Relaxed structures from a DFT study of Ge on Ga's site at the perfect screw dislocation in GaAs (F-43m)

They can include metastable forms and reference structures, such as a clean host or a free molecule. Learned potentials proposed many of the starting structures, and made any amorphous part.

The defect in the dipole's cell (As288Ga287Ge, charge +1), relaxed in r2SCAN:
576
Lattice="21.2493 -19.6576 2.0034 20.655 19.6576 -2.0062 0 0 16.0337" pbc="T T T"
Ga 30.109 10.235 -0.976
Ga 13.838 6.889 -0.676
As 13.842 9.343 -0.745
As 27.781 9.46 -0.747
As 25.456 6.194 -0.565
Ga 16.154 10.179 -0.596
Ga 23.118 10.266 -0.567
As 16.153 12.634 -0.56
Ga 25.429 13.558 -0.591
As 18.508 6.125 -0.504
Ga 20.815 6.969 -0.488
As 20.807 9.423 -0.529
As 23.113 12.72 -0.505
Ga 18.461 13.477 -0.472
Ga 18.54 3.673 -0.361
As 18.439 15.93 -0.324
Ga 20.739 16.785 -0.294
Ga 40.734 0.403 0.026
As 20.663 19.233 -0.03
Ga 5.791 0.482 0.112
Ga 29.986 0.513 0.321
As 25.695 -3.661 0.388
Ga 14.124 -2.955 0.381
As 5.689 2.921 0.385
Ga 35.995 3.614 0.427
Ga 28.01 -2.829 0.474
As 33.683 2.733 0.594
Ga 8.005 3.694 0.62
As 11.855 -3.883 0.693
As 8.01 6.16 0.734
As 30.403 -6.949 0.839
Ga 11.813 -6.298 0.771
Ga 31.321 6.952 0.899
As 10.335 9.399 0.984
As 31.286 9.408 0.981
As 9.461 -6.97 1.119
Ga 10.33 6.938 1.063
Ga 32.71 -6.148 1.199
As 28.943 6.256 1.226
Ga 12.665 10.173 1.21
As 32.695 -3.659 1.293
As 12.728 2.784 1.33
Ge 28.946 3.824 1.299
Ga 26.61 10.282 1.294
As 15.016 6.092 1.375
Ga 24.289 7.008 1.449
As 17.322 9.38 1.426
As 24.292 9.459 1.422
As 26.616 12.74 1.365
Ga 14.979 13.449 1.429
Ga 7.041 -2.768 1.528
Ga 15.031 3.634 1.52
As 21.985 6.159 1.525
Ga 17.329 6.924 1.476
Ga 19.633 10.22 1.476
As 19.623 12.674 1.527
Ga 21.932 13.517 1.524
As 4.74 -3.641 1.586
Ga 35.031 -2.928 1.583
As 26.653 2.909 1.567
As 10.713 -0.569 1.66
As 19.712 2.852 1.68
Ga 22.01 3.705 1.664
As 21.898 15.968 1.682
As 34.891 -0.482 1.905
Ga 12.947 0.369 1.918
Ga 26.624 0.403 1.903
As 17.504 -0.453 2.023
As 24.342 -0.388 1.982
Ga 2.285 0.438 2.005
Ga 19.796 0.404 1.97
Ga 37.22 0.375 2.005
As 6.958 -0.334 2.096
As 20.009 -16.806 2.292
Ga 22.313 -15.953 2.308
As 22.199 -3.688 2.288
Ga 17.571 -2.904 2.275
Ga 24.501 -2.837 2.327
As 22.286 -13.499 2.444
As 19.925 -6.986 2.442
Ga 22.235 -6.144 2.446
As 15.27 -3.753 2.403
As 37.169 2.816 2.387
Ga 4.536 3.729 2.407
Ga 17.634 -12.74 2.49
Ga 24.598 -12.663 2.518
As 17.623 -10.283 2.542
As 24.594 -10.205 2.547
Ga 19.938 -9.442 2.491
Ga 15.281 -6.207 2.538
As 15.316 -13.581 2.588
As 26.91 -6.907 2.607
As 29.265 -3.631 2.613
Ga 10.613 -2.915 2.612
Ga 26.907 -9.364 2.68
As 9.177 3.011 2.722
Ga 32.513 3.65 2.716
Ga 12.969 -9.479 2.758
As 12.968 -7.031 2.772
Ga 29.241 -6.105 2.786
As 32.487 6.108 2.839
Ga 30.022 0.586 2.907
Ga 30.113 10.25 3.042
Ga 9.077 0.606 3.068
As 11.523 6.107 3.136
As 33.918 -7.031 3.198
Ga 8.289 -6.099 3.188
Ga 11.525 3.64 3.23
As 30.142 3.015 3.253
Ga 13.84 6.918 3.336
Ga 27.76 7.01 3.31
As 13.83 9.38 3.267
As 27.785 9.461 3.266
As 8.315 -3.631 3.362
Ga 31.561 -2.917 3.359
Ga 16.15 10.191 3.412
Ga 23.115 10.257 3.444
As 16.142 12.648 3.448
Ga 25.425 13.549 3.41
As 18.501 6.114 3.503
As 25.452 6.196 3.451
Ga 20.809 6.962 3.52
As 20.804 9.416 3.479
As 23.111 12.711 3.501
Ga 18.453 13.486 3.538
As 36.22 -3.753 3.569
Ga 3.544 -2.834 3.65
As 16.219 2.811 3.584
Ga 18.528 3.659 3.649
Ga 25.483 3.751 3.589
Ga 38.522 -2.905 3.697
As 23.188 2.888 3.682
As 18.424 15.941 3.688
Ga 20.726 16.792 3.719
As 38.455 -0.453 3.948
As 27.912 -0.339 3.89
As 3.387 -0.395 3.992
As 20.961 -0.422 3.997
Ga 16.265 0.372 3.967
Ga 23.236 0.438 3.972
Ga 40.749 0.403 4.001
As 20.635 19.24 3.995
As 13.938 -0.483 4.069
Ga 5.654 0.438 4.076
Ga 33.905 0.37 4.055
As 23.482 -16.772 4.288
Ga 18.83 -15.997 4.328
As 18.739 -3.725 4.293
Ga 21.038 -2.872 4.264
As 31.67 -0.563 4.317
Ga 18.764 -6.179 4.44
As 25.69 -3.64 4.394
Ga 14.079 -2.927 4.388
As 5.71 2.906 4.395
As 18.803 -13.541 4.473
As 25.763 -13.475 4.528
Ga 21.117 -12.697 4.457
As 21.107 -10.24 4.498
Ga 23.422 -9.401 4.535
As 16.455 -7.02 4.528
As 23.411 -6.942 4.475
Ga 27.995 -2.785 4.455
Ga 35.983 3.638 4.453
Ga 14.161 -12.755 4.64
Ga 16.463 -9.473 4.563
Ga 25.726 -6.103 4.566
As 33.67 2.785 4.64
Ga 28.076 -12.657 4.7
As 14.149 -10.307 4.712
As 28.076 -10.204 4.707
As 11.746 -3.664 4.678
Ga 7.999 3.831 4.681
Ga 11.761 -6.147 4.772
As 7.988 6.253 4.758
Ga 30.402 -9.427 4.937
As 30.411 -6.97 4.853
Ga 31.289 6.948 4.912
As 10.338 9.411 4.994
As 31.291 9.404 4.986
As 9.451 -6.947 5.135
Ga 10.334 6.953 5.07
Ga 32.761 -6.298 5.198
As 32.804 -3.88 5.278
As 28.966 6.173 5.251
Ga 12.664 10.184 5.253
Ga 26.601 10.287 5.301
As 12.722 2.734 5.368
Ga 28.927 3.718 5.377
As 15.011 6.074 5.378
As 17.321 9.377 5.429
As 24.288 9.453 5.432
As 26.601 12.738 5.374
Ga 7.061 -2.811 5.502
Ga 15.028 3.609 5.536
As 21.98 6.159 5.533
Ga 17.325 6.918 5.483
Ga 24.284 7.001 5.47
Ga 19.634 10.219 5.483
As 19.628 12.676 5.53
Ga 14.979 13.447 5.452
Ga 21.939 13.521 5.528
As 4.747 -3.656 5.585
Ga 35.074 -2.956 5.59
As 26.63 2.919 5.596
Ga 9.041 0.554 5.674
As 19.712 2.852 5.683
Ga 22.013 3.707 5.669
As 21.911 15.976 5.682
As 35.139 -0.504 5.935
Ga 19.779 0.402 5.946
Ga 26.734 0.476 5.87
As 17.499 -0.46 5.97
As 6.833 -0.391 6.026
As 24.434 -0.383 5.988
Ga 37.382 0.378 6.018
Ga 12.852 0.328 6.132
Ga 2.277 0.438 6.05
As 20.007 -16.808 6.296
Ga 22.311 -15.96 6.31
As 22.209 -3.683 6.304
Ga 17.562 -2.908 6.269
Ga 24.511 -2.828 6.345
As 15.263 -3.76 6.383
As 37.191 2.812 6.386
Ga 4.532 3.728 6.389
As 22.288 -13.505 6.45
Ga 17.636 -12.731 6.503
Ga 24.6 -12.665 6.527
Ga 19.94 -9.437 6.503
As 19.929 -6.981 6.455
Ga 15.28 -6.212 6.533
Ga 22.24 -6.139 6.458
As 15.32 -13.565 6.612
As 17.626 -10.275 6.556
As 24.59 -10.21 6.555
As 26.899 -6.931 6.609
As 29.223 -3.657 6.592
Ga 12.966 -9.478 6.733
Ga 26.908 -9.39 6.682
As 12.961 -7.026 6.719
As 9.172 2.867 6.654
Ga 29.219 -6.117 6.783
Ga 10.611 -3.016 6.825
Ga 32.434 3.651 6.786
As 31.645 -0.59 6.907
As 32.463 6.112 6.853
Ga 30.106 10.238 7.047
As 10.698 -0.591 7.083
As 11.508 6.101 7.139
Ga 8.268 -6.107 7.209
Ga 31.56 -3.018 7.163
Ga 11.481 3.638 7.205
As 33.911 -7.02 7.269
As 30.125 2.874 7.333
Ga 13.838 6.889 7.341
Ga 27.764 7.028 7.264
As 13.842 9.344 7.271
As 27.776 9.47 7.265
As 8.273 -3.651 7.402
Ga 16.154 10.179 7.421
Ga 25.429 13.558 7.425
As 18.508 6.125 7.512
As 25.461 6.185 7.457
Ga 20.815 6.968 7.531
As 20.808 9.423 7.488
Ga 23.119 10.266 7.452
As 16.152 12.635 7.457
As 23.113 12.72 7.511
Ga 18.461 13.477 7.545
As 36.213 -3.757 7.606
As 16.243 2.817 7.6
Ga 25.469 3.733 7.61
Ga 38.513 -2.907 7.721
Ga 3.561 -2.826 7.651
As 23.171 2.888 7.695
Ga 18.54 3.673 7.655
As 18.439 15.931 7.692
Ga 20.739 16.785 7.722
Ga 33.802 0.328 7.857
Ga 23.223 0.437 7.943
As 38.449 -0.459 8.02
As 3.486 -0.383 8.004
As 20.931 -0.42 7.99
As 27.782 -0.392 7.966
Ga 16.428 0.381 7.97
Ga 40.732 0.403 8.043
As 20.662 19.234 7.987
As 14.188 -0.504 8.056
Ga 5.79 0.482 8.129
As 23.474 -16.769 8.3
Ga 18.837 -15.988 8.336
As 18.722 -3.72 8.298
Ga 21.023 -2.869 8.267
Ga 29.988 0.555 8.314
Ga 18.754 -6.175 8.448
As 25.698 -3.659 8.406
Ga 14.124 -2.954 8.398
As 5.689 2.921 8.402
Ga 35.981 3.612 8.447
As 18.811 -13.536 8.481
As 25.765 -13.474 8.54
Ga 21.122 -12.696 8.463
As 21.109 -10.242 8.506
Ga 23.422 -9.404 8.544
As 16.442 -7.013 8.537
As 23.411 -6.949 8.486
Ga 28.01 -2.816 8.491
Ga 16.451 -9.469 8.573
Ga 25.725 -6.115 8.574
As 33.671 2.736 8.619
Ga 8.005 3.694 8.637
Ga 14.137 -12.741 8.654
Ga 28.072 -12.634 8.744
As 14.128 -10.28 8.721
As 28.076 -10.184 8.732
As 11.855 -3.882 8.709
Ga 11.813 -6.296 8.789
As 8.01 6.16 8.751
Ga 30.409 -9.415 8.949
As 30.403 -6.949 8.856
Ga 31.287 6.963 8.922
As 10.335 9.399 9.001
As 31.293 9.418 8.999
As 9.461 -6.967 9.136
Ga 10.33 6.938 9.08
Ga 32.709 -6.148 9.217
As 28.942 6.256 9.237
Ga 12.664 10.174 9.227
As 32.695 -3.66 9.311
As 12.729 2.784 9.347
Ga 28.942 3.835 9.315
Ga 26.612 10.285 9.312
As 15.017 6.092 9.391
As 17.323 9.38 9.443
As 24.294 9.459 9.439
As 26.616 12.744 9.382
Ga 14.979 13.449 9.446
Ga 7.041 -2.768 9.545
Ga 15.033 3.634 9.537
As 21.987 6.158 9.542
Ga 17.329 6.924 9.493
Ga 24.294 7.005 9.467
Ga 19.634 10.22 9.493
As 19.624 12.674 9.544
Ga 21.933 13.517 9.54
As 4.74 -3.641 9.602
Ga 35.029 -2.926 9.601
As 26.659 2.905 9.594
As 10.714 -0.568 9.676
As 19.708 2.851 9.697
Ga 22.006 3.703 9.682
As 21.899 15.968 9.698
As 34.886 -0.481 9.921
Ga 12.948 0.369 9.934
Ga 26.599 0.436 9.914
As 17.503 -0.452 10.04
As 24.335 -0.399 9.998
Ga 2.285 0.438 10.021
Ga 19.794 0.404 9.986
Ga 37.216 0.376 10.022
As 6.959 -0.333 10.112
As 20.005 -16.806 10.308
Ga 22.311 -15.953 10.324
As 22.194 -3.693 10.305
Ga 17.571 -2.903 10.291
Ga 24.494 -2.84 10.342
As 15.271 -3.751 10.42
As 37.166 2.816 10.404
Ga 4.535 3.729 10.424
As 22.285 -13.5 10.461
Ga 17.629 -12.741 10.507
Ga 24.597 -12.664 10.534
Ga 19.936 -9.444 10.508
As 19.922 -6.989 10.459
Ga 22.232 -6.147 10.463
As 15.311 -13.582 10.606
As 17.621 -10.284 10.558
As 24.594 -10.205 10.564
As 26.91 -6.907 10.624
Ga 15.283 -6.203 10.555
As 29.266 -3.63 10.629
Ga 10.613 -2.913 10.629
Ga 26.907 -9.364 10.697
As 9.177 3.011 10.739
Ga 12.969 -9.472 10.775
As 12.971 -7.025 10.789
Ga 29.24 -6.103 10.802
Ga 32.478 3.643 10.756
As 32.479 6.106 10.848
Ga 30.022 0.604 10.922
Ga 9.077 0.607 11.084
Ga 30.112 10.255 11.054
As 33.917 -7.031 11.216
Ga 8.289 -6.097 11.205
Ga 11.526 3.64 11.247
As 11.523 6.107 11.153
As 30.129 3.008 11.275
Ga 27.772 7.019 11.287
As 13.83 9.38 11.284
As 27.784 9.47 11.288
As 8.316 -3.628 11.379
Ga 31.561 -2.918 11.377
Ga 13.84 6.918 11.353
Ga 16.15 10.191 11.429
Ga 25.426 13.548 11.428
As 18.502 6.114 11.521
As 25.463 6.192 11.463
Ga 20.81 6.961 11.535
As 20.806 9.415 11.496
Ga 23.117 10.258 11.458
As 16.143 12.647 11.465
As 23.112 12.711 11.517
As 36.22 -3.753 11.585
As 16.22 2.811 11.603
Ga 25.477 3.739 11.571
Ga 18.453 13.485 11.555
Ga 38.521 -2.905 11.713
Ga 3.545 -2.835 11.667
As 23.181 2.889 11.703
Ga 18.529 3.659 11.667
As 18.425 15.94 11.704
Ga 20.727 16.792 11.736
As 27.906 -0.339 11.891
As 38.455 -0.453 11.963
As 3.388 -0.396 12.008
As 20.958 -0.424 12.015
Ga 16.265 0.372 11.984
Ga 23.232 0.439 11.983
Ga 40.749 0.403 12.018
As 20.636 19.24 12.011
As 13.938 -0.482 12.086
Ga 5.655 0.438 12.093
Ga 33.897 0.366 12.073
As 23.481 -16.772 12.304
Ga 18.827 -15.998 12.345
As 18.738 -3.726 12.31
Ga 21.036 -2.873 12.28
As 31.662 -0.567 12.328
As 25.688 -3.642 12.408
Ga 14.08 -2.926 12.405
As 5.711 2.906 12.411
As 18.803 -13.542 12.489
As 25.763 -13.475 12.545
Ga 21.116 -12.698 12.474
As 21.106 -10.241 12.515
As 16.455 -7.02 12.544
As 23.41 -6.943 12.492
Ga 18.763 -6.18 12.457
Ga 27.989 -2.776 12.463
Ga 35.987 3.637 12.474
Ga 16.461 -9.473 12.58
Ga 23.421 -9.402 12.552
Ga 25.725 -6.103 12.582
Ga 14.15 -12.757 12.655
Ga 28.076 -12.657 12.716
As 14.148 -10.308 12.727
As 28.076 -10.204 12.723
As 11.746 -3.661 12.695
As 33.676 2.787 12.658
Ga 7.999 3.831 12.697
Ga 11.761 -6.144 12.789
As 7.988 6.253 12.774
As 30.411 -6.97 12.869
Ga 31.288 6.95 12.912
Ga 30.402 -9.427 12.953
As 10.339 9.411 13.011
As 31.291 9.406 12.998
Ga 10.334 6.953 13.087
As 9.452 -6.943 13.153
Ga 32.761 -6.299 13.217
As 28.965 6.173 13.25
As 32.803 -3.881 13.297
Ga 12.664 10.183 13.27
Ga 26.603 10.286 13.319
As 12.722 2.734 13.386
Ga 28.933 3.718 13.353
As 15.011 6.074 13.395
As 17.321 9.377 13.446
As 24.289 9.455 13.448
As 26.602 12.737 13.396
Ga 7.061 -2.811 13.519
As 21.982 6.159 13.55
Ga 17.325 6.918 13.5
Ga 24.286 7.003 13.468
Ga 19.634 10.219 13.498
As 19.628 12.676 13.547
Ga 14.98 13.445 13.469
Ga 21.939 13.521 13.545
As 4.747 -3.658 13.603
Ga 35.074 -2.958 13.607
As 26.635 2.919 13.591
Ga 15.028 3.609 13.553
Ga 9.042 0.554 13.69
As 19.714 2.852 13.705
Ga 22.014 3.707 13.685
As 21.911 15.976 13.699
As 35.142 -0.506 13.948
Ga 26.734 0.476 13.869
As 17.499 -0.46 13.988
As 6.833 -0.391 14.043
As 24.434 -0.383 14
Ga 19.78 0.402 13.963
Ga 37.385 0.377 14.035
Ga 12.852 0.328 14.149
Ga 2.278 0.438 14.067
As 20.009 -16.808 14.311
Ga 22.312 -15.96 14.327
As 22.208 -3.683 14.32
Ga 17.562 -2.908 14.286
As 15.264 -3.76 14.4
Ga 24.51 -2.828 14.358
As 37.2 2.812 14.402
Ga 4.532 3.728 14.406
As 22.288 -13.505 14.467
Ga 17.637 -12.731 14.518
Ga 24.6 -12.665 14.543
Ga 19.94 -9.437 14.52
As 19.929 -6.981 14.472
Ga 15.28 -6.213 14.549
Ga 22.24 -6.14 14.474
As 15.32 -13.565 14.624
As 17.626 -10.275 14.572
As 24.59 -10.21 14.571
As 26.899 -6.931 14.625
As 29.222 -3.657 14.604
Ga 12.966 -9.478 14.746
Ga 26.908 -9.389 14.699
As 12.962 -7.026 14.736
As 9.172 2.867 14.671
Ga 29.219 -6.117 14.799
Ga 10.611 -3.016 14.842
Ga 32.457 3.661 14.799
As 31.651 -0.585 14.921
As 32.466 6.115 14.856
As 10.697 -0.591 15.101
Ga 8.268 -6.107 15.226
Ga 31.556 -3.018 15.181
Ga 11.48 3.638 15.222
As 11.508 6.101 15.156
Ga 27.759 7.015 15.249
As 33.912 -7.021 15.286
As 8.273 -3.651 15.42
As 30.103 2.846 15.358
As 36.214 -3.758 15.622
As 16.243 2.817 15.618
Ga 25.477 3.748 15.584
Ga 38.514 -2.908 15.738
Ga 3.561 -2.826 15.668
As 23.183 2.889 15.715
Ga 33.811 0.32 15.873
As 38.451 -0.46 16.036
As 3.487 -0.383 16.021
As 20.935 -0.418 16.008
As 27.779 -0.405 15.971
Ga 16.428 0.381 15.988
Ga 23.229 0.437 15.955
As 14.188 -0.505 16.074
As 23.475 -16.769 16.316
As 18.724 -3.719 16.315
Ga 21.025 -2.868 16.284
Ga 18.844 -15.987 16.353
As 18.812 -13.536 16.496
Ga 21.123 -12.696 16.48
As 21.11 -10.242 16.522
As 23.411 -6.949 16.502
Ga 18.755 -6.174 16.464
As 25.765 -13.474 16.557
Ga 16.452 -9.469 16.59
Ga 23.423 -9.404 16.561
As 16.442 -7.013 16.554
Ga 25.724 -6.117 16.59
Ga 14.147 -12.741 16.666
As 14.128 -10.281 16.735
As 28.077 -10.184 16.749
Ga 28.073 -12.634 16.761
Ga 30.409 -9.415 16.965
